Computed values

r²SCAN predicts that the Ca-In-Sn compound CaInSn [P6₃/mmc, hexagonal] (at 2 gigapascals) has a volumetric change of -4.237 %.
r²SCAN gives LiHf₂Cl₆ (lithium hafnium chloride) [P3̄1m, trigonal] (at 2 gigapascals) a volumetric change of -4.655 %.
HSE06 predicts that MgCdZnSe₃ (magnesium cadmium zinc selenide) [P6₃mc, hexagonal] (at 3 gigapascals) has a volumetric change of -4.984 %.
HSE06 gives CsCdCoH₆ (cesium cadmium cobalt hydride) [P312, trigonal] (at 9 gigapascals) a volumetric change of -17.46 %.
HSE06+D3 gives C₄Cl₃CoO₄Si [R3, rhombohedral] (at 4.5 gigapascals) a volumetric change of -21.77 %.
r²SCAN gives MoWIr₆Ge₈ (molybdenum tungsten iridium germanide) [R3, rhombohedral] (at 4 gigapascals) a volumetric change of -2.750 %.
HSE06 gives In₂Al₅As₄P₃ [R3m, rhombohedral] (at 0.5 gigapascals) a volumetric change of -0.649 %.
PBEsol predicts that Gd₂MoO₆ (gadolinium molybdenum oxide) [I4̄2m, tetragonal] (at 8 gigapascals) has a volumetric change of -5.449 %.
HSE06 predicts that MgZrTe₂ (magnesium zirconium telluride) [P6₃/mmc, hexagonal] (at 0.5 gigapascals) has a volumetric change of -0.695 %.
HSE06 predicts that SiGeC₂ [P3m1, trigonal] (at 2 gigapascals) has a volumetric change of -0.929 %.
r2SCAN+D3(BJ) gives VWS₃Se [P3m1, trigonal] (at 8 gigapascals) a volumetric change of -10.76 %.
HSE06 gives corundum-type Mg₄Ta₂O₉ (at 3 gigapascals) a volumetric change of -1.742 %.
r2SCAN+rVV10 gives Ge₃Sc₂Se₃Te₃ [R3m, rhombohedral] (at 4 gigapascals) a volumetric change of -9.339 %.
HSE06+D3 predicts that CB4Cl6O [R3m] (at 1 GPa) has a volumetric change of -10.60 %.
r²SCAN gives the Ag-In compound Ag₄In₃ [I4/mmm, tetragonal] (at 10 gigapascals) a volumetric change of -9.771 %.
r2SCAN+rVV10 predicts that MoSiO₂ [P3m1, trigonal] (at 1 gigapascals) has a volumetric change of -0.933 %.
r²SCAN gives the Pt-Cu-In compound PtCu₆In [P6̄m2, hexagonal] (at 7.5 gigapascals) a volumetric change of -4.211 %.
PBEsol predicts that the Rh-Co compound Rh₈Co [I4/mmm, tetragonal] (at 4 gigapascals) (remark: doubtful: the cells may be in different spin or electronic states, so their differences needn't come from the stated change) has a volumetric change of -0.922 %.
r²SCAN gives AgCuCl₆ (silver copper chloride) [R3̄, rhombohedral] (at 3 gigapascals) a volumetric change of -8.682 %.
PBEsol gives RuFe₂ZnC (ruthenium iron zinc carbide) [P4/mmm, tetragonal] (at 10 gigapascals) a volumetric change of -4.022 %.
HSE06+D3 predicts that HfPt₂S₂Se₄ [P3m1, trigonal] (at 1 gigapascals) has a volumetric change of -3.782 %.
PBEsol predicts that PbPr₂Sc₂O₇ (lead praseodymium scandium oxide) [I4/mmm, tetragonal] (at 4 gigapascals) has a volumetric change of -2.546 %.
r²SCAN predicts that the Ba-Mg-In compound BaMgIn₃ [I4̄m2, tetragonal] (at 3 gigapascals) has a volumetric change of -6.208 %.
r²SCAN gives Pt₂B (platinum boride) [Pnnm, orthorhombic] (at 16 gigapascals) a volumetric change of -5.537 %.